Relaxed structures from a DFT study of these cases:
- bulk wurtzite Al0.67Sc0.33N; ordered alloy with zigzag chains of the rarer cation, stress-free
- bulk bcc Mo; stress-free
- a shorted capacitor of wurtzite Al0.67Sc0.33N (0001) between Mo(110) electrodes; 8 cation planes thick, ordered alloy with zigzag chains of the rarer cation, bcc Mo strained to fit the film, abrupt single-domain model

They can include metastable forms, forms that only their symmetry keeps from distorting, and reference structures, such as a clean host or a free molecule. Many lattices were held, and may come from another functional. Learned potentials proposed many of the starting structures, and made any amorphous part.

A periodic stack of film and electrode (48 Al, 48 Mo, 72 N, 12 Pt and 24 Sc atoms), relaxed in r2SCAN+rVV10 with its third lattice vector free:
204
Lattice="5.6364 0 0 -2.8182 14.7152 0 -0.1759 -3.1187 31.3415" pbc="T T T"
Al 0.001 3.218 0.005
Al 0.126 6.504 0.014
N 3.058 1.77 1.818
N 0.2 3.072 1.844
N 3.187 11.607 1.809
N 0.341 12.823 1.795
N 0.25 6.599 1.881
N 3.06 7.932 1.858
N 0.056 9.735 2.041
N 0.006 -0.016 2.06
N 2.79 4.836 2.075
Sc 2.123 -0.082 2.28
Sc 2.163 9.776 2.306
Sc -0.763 4.86 2.409
Al 4.815 1.639 2.491
Al 1.986 3.166 2.479
Al 2.014 6.52 2.502
Al -0.783 8.064 2.451
Al -0.709 11.424 2.464
Al 2.088 12.989 2.453
N 1.923 3.047 4.346
N -0.855 7.968 4.332
N -0.823 11.533 4.33
N 1.99 12.872 4.322
N 4.752 1.737 4.352
N 1.955 6.627 4.371
N 2.211 -0.07 4.46
N -0.647 4.849 4.548
N 2.227 9.76 4.476
Sc 0.126 -0.049 4.828
Sc 0.14 9.743 4.833
Al 2.978 1.607 4.948
Sc 2.897 4.834 4.883
Al 3.008 8.08 4.943
Al 3.03 11.429 4.936
Al 0.207 12.984 4.934
Al 0.156 3.169 4.972
Al 0.171 6.53 4.963
N 3.059 1.712 6.827
N 0.243 3.07 6.842
N 0.249 6.629 6.837
N 3.074 7.98 6.825
N 3.089 11.535 6.812
N 0.269 12.882 6.81
N 0.032 -0.054 6.986
N 2.831 4.843 7.027
N 0.039 9.752 6.993
Sc 2.109 -0.069 7.37
Al 4.846 1.613 7.431
Al 2.025 3.159 7.447
Sc -0.716 4.852 7.369
Al 2.032 6.535 7.437
Al -0.782 8.082 7.433
Sc 2.12 9.761 7.363
Al -0.768 11.432 7.419
Al 2.047 12.981 7.421
N 4.773 1.715 9.309
N 1.955 3.063 9.322
N 1.958 6.632 9.315
N -0.859 7.979 9.311
N -0.853 11.534 9.298
N 1.964 12.879 9.3
N 2.188 -0.064 9.514
N -0.634 4.848 9.524
N 2.194 9.759 9.509
Sc 0.097 -0.062 9.86
Al 2.998 1.62 9.929
Al 0.174 3.158 9.928
Sc 2.909 4.849 9.854
Al 0.179 6.537 9.928
Al 3.001 8.074 9.927
Sc 0.101 9.758 9.851
Al 3.008 11.442 9.923
Al 0.189 12.969 9.925
N 3.078 1.72 11.801
N 0.255 3.056 11.804
N 0.258 6.637 11.805
N 3.077 7.971 11.799
N 3.084 11.544 11.798
N 0.265 12.864 11.799
N 0.019 -0.064 12.006
N 2.837 4.847 12.019
N 0.02 9.757 11.999
Sc 2.119 -0.07 12.327
Sc -0.696 4.848 12.32
Sc 2.119 9.762 12.322
Al 4.85 1.618 12.426
Al 2.032 3.151 12.415
Al 2.032 6.543 12.423
Al -0.787 8.076 12.42
Al -0.785 11.439 12.434
Al 2.032 12.966 12.433
N 4.774 1.717 14.3
N 1.955 3.044 14.288
N 1.955 6.647 14.302
N -0.868 7.975 14.292
N -0.865 11.544 14.313
N 1.949 12.86 14.309
N 2.2 -0.068 14.458
N -0.616 4.846 14.48
N 2.201 9.761 14.452
Sc 0.113 -0.078 14.808
Sc 2.915 4.841 14.758
Sc 0.115 9.759 14.809
Al 2.994 1.601 14.906
Al 0.181 3.157 14.895
Al 0.172 6.54 14.896
Al 2.995 8.097 14.913
Al 2.994 11.424 14.936
Al 0.177 12.982 14.944
N 3.066 1.705 16.787
N 0.249 3.055 16.778
N 0.24 6.646 16.778
N 3.062 7.998 16.798
N -2.576 11.524 16.823
N 0.237 12.892 16.835
N 0.002 -0.081 16.93
N 2.811 4.835 16.888
N 0.012 9.76 16.926
Sc -0.738 4.855 17.298
Sc 2.072 -0.046 17.447
Al 4.863 1.587 17.379
Al 2.031 3.16 17.392
Al 2.034 6.516 17.351
Al -0.789 8.106 17.421
Al -0.781 11.415 17.45
Sc 2.079 9.773 17.454
Al 2.024 12.974 17.476
Pt 3.07 4.496 19.598
Pt 0.147 -0.352 19.801
Pt 1.492 2.085 19.778
Pt 4.33 2.115 19.815
Pt 0.311 4.482 19.759
Pt -0.963 6.863 19.776
Pt 1.862 6.865 19.846
Pt 0.337 9.284 19.849
Pt 3.167 9.316 19.931
Pt 1.624 11.873 19.89
Pt 2.968 -0.328 19.988
Pt -1.153 11.797 19.962
Mo 2.651 3.284 21.987
Mo 3.508 5.741 22.046
Mo 0.67 -1.581 22.126
Mo 4.473 0.792 22.121
Mo -0.156 3.217 22.121
Mo 0.689 5.772 22.079
Mo -1.102 8.228 22.095
Mo 1.68 8.294 22.121
Mo 3.592 -1.655 22.233
Mo 1.709 0.79 22.177
Mo -0.148 10.683 22.187
Mo 2.698 10.697 22.153
Mo -1.153 4.503 24.223
Mo 1.677 4.513 24.233
Mo -0.213 6.968 24.233
Mo 2.61 6.959 24.233
Mo 2.626 -0.384 24.334
Mo 0.775 2.075 24.295
Mo 3.591 2.063 24.293
Mo -2.089 9.433 24.293
Mo 0.751 9.416 24.326
Mo -1.112 11.874 24.343
Mo -0.168 -0.391 24.369
Mo 1.703 11.887 24.371
Mo 3.527 5.744 26.42
Mo -0.133 3.302 26.524
Mo 2.689 3.294 26.498
Mo 0.714 5.732 26.456
Mo -1.22 8.195 26.456
Mo 1.612 8.177 26.55
Mo 2.606 10.64 26.541
Mo 0.798 -1.61 26.601
Mo 3.587 -1.619 26.581
Mo 4.581 0.836 26.573
Mo 1.764 0.868 26.587
Mo -0.242 10.624 26.55
Mo 4.434 -2.749 28.649
Mo 1.809 4.454 28.625
Mo -0.548 7.161 28.562
Mo 3.853 2.038 28.68
Mo 0.707 9.394 28.709
Mo 0.044 -0.487 28.761
Mo 2.695 -0.343 28.797
Mo 0.768 2.14 28.785
Mo -1.119 4.687 28.767
Mo 2.293 6.77 28.846
Mo -2.307 9.389 28.83
Mo -1.12 11.695 28.786
N -0.913 8.465 30.417
N 4.409 -1.294 30.468
N 1.542 -0.14 30.628
N 1.695 3.494 30.627
N 1.884 9.781 30.598
N -1.032 4.831 30.826
N -0.908 1.77 30.92
N 2.124 6.67 31.052
N -0.841 11.52 31.1
Sc -0.087 -3.083 31.229
Sc 2.629 1.694 31.241
Sc 0.016 6.597 31.193
Al 2.699 -1.509 31.304
Al 2.819 4.929 31.313
Al 2.92 8.332 31.306
Al 0.065 9.898 31.284

A periodic stack of film and electrode (48 Al, 48 Mo, 72 N, 12 Pt and 24 Sc atoms), relaxed in r2SCAN+rVV10 with its third lattice vector free:
204
Lattice="5.6364 0 0 -2.8182 14.7152 0 0.4643 -4.1882 31.3423" pbc="T T T"
Al 0.055 12.975 0.001
N 2.939 7.964 1.834
N 2.963 11.541 1.825
N 2.943 1.717 1.856
N 0.13 3.014 1.862
N 0.105 6.664 1.861
N 0.145 12.85 1.88
N 5.517 -0.063 2.12
N 2.67 4.838 2.07
N -0.11 9.739 2.065
Sc 1.983 -0.076 2.339
Sc -0.84 4.834 2.269
Sc 1.985 9.753 2.337
Al 1.88 6.538 2.443
Al 4.707 1.616 2.48
Al 1.891 3.141 2.462
Al -0.935 8.073 2.467
Al -0.909 11.42 2.45
Al 1.914 12.961 2.461
N 1.818 3.047 4.341
N 1.813 6.634 4.326
N -1.009 7.967 4.343
N -1 11.52 4.334
N 1.825 12.85 4.342
N 4.63 1.722 4.354
N 2.061 -0.072 4.539
N -0.764 4.838 4.505
N 2.055 9.745 4.523
Sc -0.035 -0.068 4.8
Sc 2.786 4.841 4.784
Sc -0.033 9.741 4.822
Al 2.858 1.613 4.937
Al 0.04 3.166 4.92
Al 0.035 6.514 4.908
Al 2.853 8.065 4.928
Al 2.865 11.418 4.935
Al 0.045 12.961 4.922
N 2.934 1.716 6.819
N 0.117 3.058 6.807
N 0.112 6.618 6.796
N 2.929 7.961 6.811
N 2.937 11.519 6.816
N 0.118 12.858 6.806
N 5.519 -0.068 6.999
N 2.699 4.839 6.981
N -0.116 9.739 7.013
Sc 1.973 -0.069 7.281
Sc -0.853 4.837 7.283
Sc 1.972 9.739 7.303
Al 4.716 1.614 7.393
Al 1.894 3.164 7.392
Al 1.888 6.511 7.385
Al -0.927 8.055 7.391
Al -0.922 11.422 7.398
Al 1.895 12.968 7.389
N 4.644 1.715 9.282
N 1.823 3.062 9.281
N 1.811 6.611 9.269
N -1.005 7.951 9.277
N -1.001 11.526 9.281
N 1.817 12.868 9.272
N 2.054 -0.062 9.471
N -0.771 4.832 9.471
N 2.047 9.738 9.493
Sc -0.032 -0.068 9.759
Sc 2.783 4.84 9.777
Sc -0.051 9.736 9.76
Al 2.864 1.617 9.862
Al 0.045 3.16 9.868
Al 0.038 6.508 9.863
Al 2.853 8.045 9.86
Al 2.855 11.43 9.859
Al 0.041 12.972 9.859
N 0.117 6.606 11.745
N 2.928 7.938 11.741
N 2.928 11.535 11.737
N 0.116 12.874 11.741
N 2.946 1.718 11.751
N 0.129 3.06 11.757
N -0.104 -0.07 11.956
N 2.71 4.841 11.972
N -0.134 9.735 11.958
Sc 1.984 -0.061 12.245
Sc 1.98 9.736 12.19
Al 4.726 1.614 12.337
Al 1.906 3.157 12.349
Sc -0.839 4.835 12.264
Al -0.936 8.035 12.332
Al -0.935 11.438 12.321
Al 1.889 12.968 12.336
Al 1.884 6.514 12.358
N 4.617 -1.851 14.219
N 4.663 1.709 14.217
N 1.842 3.057 14.233
N 1.791 6.621 14.249
N -1.021 7.921 14.211
N -1.022 11.551 14.198
N 2.063 9.732 14.358
N 2.068 -0.05 14.465
N -0.76 4.829 14.472
Sc -0.046 9.736 14.593
Sc -0.032 -0.082 14.706
Sc 2.777 4.849 14.732
Al 2.847 -1.757 14.82
Al 2.899 1.63 14.823
Al 0.064 3.144 14.825
Al 2.849 8.065 14.806
Al 2.84 11.411 14.782
Al 0.023 6.523 14.864
N 2.911 -1.878 16.72
N 3.03 1.748 16.717
N 0.169 3.017 16.695
N 2.915 7.964 16.705
N -0.155 9.736 16.69
N 2.893 11.509 16.662
N 0.081 6.65 16.781
N -0.089 -0.104 16.897
N 2.651 4.855 16.913
Sc 2.005 -0.049 17.171
Sc 1.904 9.744 17.187
Al -0.959 11.34 17.233
Al 4.704 -1.752 17.306
Al 4.812 1.573 17.336
Al 1.94 3.155 17.305
Sc -0.857 4.798 17.252
Al 1.875 6.534 17.323
Al -0.947 8.149 17.3
Mo 0.111 -0.108 19.678
Mo 2.137 4.814 19.655
Mo 0.213 7.201 19.805
Mo 3.052 7.354 19.844
Mo 4.917 -2.608 19.93
Mo 2.098 -2.523 19.898
Mo 1.063 2.406 19.86
Mo 3.866 2.379 19.876
Mo -1.64 9.778 19.884
Mo 2.977 -0.098 19.975
Mo -0.743 4.79 20.031
Mo 1.117 9.714 19.971
Mo 1.1 -1.32 22.044
Mo 3.967 -1.318 22.049
Mo 2.015 1.112 22.009
Mo 4.886 1.137 22.017
Mo 0.205 3.585 22.042
Mo 2.974 3.577 22.037
Mo 1.172 6.041 22.016
Mo 3.923 6.044 22.027
Mo 2.083 8.488 22.033
Mo -0.73 8.472 22.061
Mo 3.04 10.928 22.084
Mo 0.193 10.952 22.089
Mo 0.161 -0.12 24.24
Mo 2.97 -0.106 24.243
Mo 3.919 2.344 24.243
Mo 2.057 -2.57 24.298
Mo 4.86 -2.575 24.309
Mo 1.114 2.345 24.259
Mo -0.749 4.799 24.28
Mo 2.058 4.797 24.277
Mo 0.179 7.241 24.259
Mo 3.01 7.252 24.286
Mo -1.692 9.708 24.297
Mo 1.143 9.703 24.297
Mo 3.833 -1.36 26.449
Mo 4.803 1.101 26.44
Mo 0.961 -1.347 26.461
Mo 1.955 1.097 26.452
Mo 0.198 3.506 26.484
Mo 2.989 3.566 26.504
Mo 1.067 5.99 26.506
Mo 3.865 6.012 26.485
Mo 1.962 8.427 26.492
Mo -0.741 8.489 26.519
Mo 0.198 10.912 26.567
Mo 3.072 10.881 26.57
Pt 3.374 0.238 28.508
Pt 5.087 -2.26 28.608
Pt 2.228 -2.057 28.63
Pt 0.488 0.268 28.64
Pt 4.617 2.579 28.648
Pt -0.407 5.05 28.568
Pt 3.416 7.658 28.562
Pt 1.848 2.597 28.673
Pt 2.419 5.227 28.687
Pt 0.481 7.529 28.676
Pt 1.901 9.826 28.75
Pt -0.843 10.014 28.816
N -0.604 3.767 30.626
N 5.044 -2.44 30.728
N 2.242 -1.182 30.693
N -0.456 7.317 30.736
N 2.212 2.461 30.772
N 2.307 8.754 30.753
N 2.523 5.579 30.978
N -0.346 10.424 31.076
N -0.327 0.647 31.158
Sc 3.208 0.65 31.233
Sc 0.456 5.521 31.221
Al 3.291 -2.603 31.308
Al 0.47 -1.029 31.318
Al 0.444 2.337 31.316
Al 3.286 3.897 31.283
Al 3.356 7.249 31.28
Sc 3.238 10.532 31.271
